First-principles data

## h-BN in P63/mmc, C on B's site, at the measured lattice, charge 0, spin 1/2, about C3v symmetry, nucleus: B with 3 N at 1.44 to 1.45 Å, 3.54 Å from the atom with the most spin, mean of 3 alike
HSE06 results
¹¹B nuclear quadrupole coupling eQV_zz/h: 3.71 MHz
electric field gradient asymmetry parameter: 0.01
site spin magnetisation (Voronoi-cell integration): 0.001 electrons

## YPtAl in No. 62, geometry optimized at the r²SCAN level, axis convention b < a < c
PBEsol results
ρ₀λ product along a (constant mean free path approximation): 16.6 ×10⁻¹⁶ Ω m²
(ρ₀λ)_b, constant mean free path: 16.2 ×10⁻¹⁶ Ω m²
ρ₀λ product along c (constant mean free path approximation): 26.4 ×10⁻¹⁶ Ω m²
product of bulk resistivity and electron mean free path ρ_0λ (constant λ, conductivity averaged over directions): 18.7 ×10⁻¹⁶ Ω m²

## freestanding (011)-oriented ZrO2 thin film 8 cation layers thick, cut from the ferroelectric orthorhombic Pca2_1 phase, polar axis c, with 1 × (O added as a peroxide) on each face per 38 Å² cell, faces named by its polarization as cut
PBEsol on r2SCAN+rVV10 geometries results
remark: not checked against measurements; the film left that phase as it relaxed, and what it became depends on the search
slab energy in excess of the bulk crystal and free O2 at 0 K, divided by the total area of both surfaces: 1.203 J m-2
total energy referenced to the bulk monoclinic (P21/c) crystal and isolated O2 molecules at T = 0 K: 407.3 meV per cation
E_vac(P+ face) − E_vac(P− face): -0.01 eV

## amorphous mixed oxide of indium, gallium and zinc in the atomic proportions 1:1:2, Zn atom (bonded to 4 O at 1.95 to 2.12 Å), non-defective cell, melt-quench realization 4
r²SCAN results
remark: such values missed their lab check; a learned potential made the glass
C_Q(⁶⁷Zn): 19.1 MHz
quadrupolar asymmetry parameter η_Q: 0.20

## bare TiN(100) versus amorphous SiO2 with 4.1 OH per nm², initial uptake of bis(tert-butylimido)bis(dimethylamido)molybdenum after the inhibitor ethanol (100 Pa; a layer with a one-molecule gap in each cell wherever it stays), precursor at 10 Pa
transition-state theory on r2SCAN+rVV10 (no better than guessing on published processes) results
remark: this method missed its lab check on sticking probabilities; first steps on ideal surfaces, not a film's selectivity; one patch of a glass that a learned potential made; the limits are for a further step that takes 1 s or no time; the slab has a lower form; this approach missed its lab check on selectivity; uptake on SiO2 may be too high; uptake on TiN(100) may be too low
lower limit of log10(uptake rate on TiN(100) / uptake rate on SiO2) at 150 °C: -27.6
lower limit of log10(uptake rate on TiN(100) / uptake rate on SiO2) at 250 °C: -26.7
lower limit of log10(uptake rate on TiN(100) / uptake rate on SiO2) at 350 °C: -26.1
upper bound of the log10 uptake-rate ratio of TiN(100) to SiO2 at 150 °C: -24.8
upper bound of the log10 uptake-rate ratio of TiN(100) to SiO2 at 250 °C: -22.2
upper bound of the log10 uptake-rate ratio of TiN(100) to SiO2 at 350 °C: -20.4

## the gas-phase reaction TiH(OMe)3 → Ti(OMe)2 + MeOH
transition-state theory on r2SCAN-D4//PBE0-D3(BJ) results
remark: not checked against measurements; the saddle lies below the separated products; the program warned about an electronic state; the products need a change of spin
log10 of the high-pressure-limit rate constant in s⁻¹ at 200 °C: -13.3
log10 of the high-pressure-limit rate constant in s⁻¹ at 300 °C: -8.3
log10 of the high-pressure-limit rate constant in s⁻¹ at 400 °C: -5.0

## single gas-phase pair of neutral Br and Tl atoms, lowest-energy electronic solution found, vs. two non-interacting atoms
scalar-relativistic CCSD(T) results
remark: not checked against measurements; lacks spin-orbit coupling, which matters here
E_int at R = 1.8 Å: 5.672 eV
E_int at R = 2 Å: 0.047 eV
E_int at R = 2.2 Å: -2.531 eV

## gas-phase reaction Al(CH2CHCH2)(N(CH3)2)2 → Al(CH2CHCH)(N(CH3)2) + HN(CH3)2
ωB97M-V//PBE0-D3(BJ) results
remark: this method missed its lab check on main-group barriers; the saddle lies below the separated products
activation enthalpy of an individual reaction step at 298 K: 153.2 kJ/mol

## O vacancy close to the GaN(0001)/Al2O3 interface, interface 2 between GaN (N face, (000-1)) and amorphous Al2O3, 4.7 Å into the Al2O3, 3 Al nearest neighbours
HISS results
remark: one site in one model; includes a wider rearrangement of the stack; a lower structure may be missing; the same calculation in HSE06 missed its lab check
thermodynamic charge-state transition energy (+2/+1) from the valence band top of GaN: 3.19 eV

## elementary step CH3CN* + * → CH2CN* + H* on Mo(110)
RPBE//rev-vdW-DF2 results
remark: not checked against measurements
reaction energy relative to isolated adsorbed species, without coadsorbate interactions: 0.41 eV

## Si0.75Ge0.25(001)-2×1 with Cl surface coverage, in-plane lattice constant fixed to that of Si (ε = −1.0%), reaction SiH4(g) + Cl* → H* + SiH3Cl(g) (exchange with a surface group; the two bonds swap partners) at a surface Si atom, surface supercell of 2.36 nm²
rev-vdW-DF2//r2SCAN+rVV10 results
remark: not checked against measurements; includes a rearrangement after desorption; one random arrangement of the alloy
energy cost of desorbing the gaseous product from the surface: -0.07 eV

## the reaction MoF6(g) + 7/4 Si2H6(g) → MoSi2(s) + 3/2 SiF4(g) + 21/4 H2(g)
r2SCAN+rVV10//rev-vdW-DF2 results
remark: this method missed its lab check, putting depositions too far uphill
ΔE_el for the reaction: -8.82 eV
ΔG at 200 °C with each gas at 1 bar: -10.80 eV
ΔG at 300 °C with each gas at 1 bar: -11.18 eV
ΔG at 400 °C with each gas at 1 bar: -11.56 eV

## Cu in No. 225, atomic S adsorbate on the (111)-oriented surface, non-reconstructed (332) vicinal, 11.7 Å terraces separated by close-packed type-B steps with triangular microfacets, S atoms 7.6 Å apart along the step, each binding 2 step-edge, 1 step-bottom and 2 terrace Cu
PBEsol results
remark: not checked against measurements
E − E(most stable terrace site): -0.31 eV

## aqueous cleavage of the Si-O bond of Si(OCH3)2(CH2OC(O)(CH2CH2CH3))-OCH3 by OH⁻, 3 additional explicit H₂O, etchant at 1 mol L⁻¹, associative reaction path
PBE0-D3(BJ)/SMD//B3LYP-D4 results
remark: this method missed its lab check
Gibbs free energy barrier at 25 °C (largest rise from the reactants or any preceding minimum): 69.9 kJ/mol
base-10 logarithm of the per-bond Eyring rate in s⁻¹ at 25 °C and an etchant concentration of 1 mol L⁻¹: 0.5

## MgCp2 adsorbed on Ge(100)-(2×1), with one Cl on each dimer atom, adsorbed as the whole molecule, 0.78 per square nanometre
ωB97M-V//r2SCAN+rVV10 results
remark: not checked against measurements; at best metastable, as a reacted form is lower in r2SCAN+rVV10
E_ads (negative for stable adsorption): -0.55 eV

## amorphous In-Ga-Zn oxide (In:Ga:Zn = 1:4:1), Ga atom (bonded to 4 O; 3.23 Å from the defect) at interstitial H (charge -1; as H on metal; nearest metals Ga at 1.6 Å, Ga at 2.9 Å, Ga at 3.1 Å, In at 3.2 Å and In at 3.2 Å)
r²SCAN results
remark: not checked against measurements; a learned potential made the glass; usually not the lowest form at this charge; includes a lasting rearrangement of the glass; without the cell's charged background, about 0.2 eV higher per unit of positive charge; with the core hole its sign may differ
initial-state Ga 1s binding energy relative to the average for gallium in the defect-free film: -0.08 eV
ΔE_B(Ga 1s, initial state) with respect to the same site in the defect-free cell: -0.20 eV